First-principles data

compound, symmetry, functional, average volume per atom [Å3/atom]
CuLaPd, P-62m, r2SCAN, 20.9
Mg3Pt3Al2, Immm, PBEsol, 15.5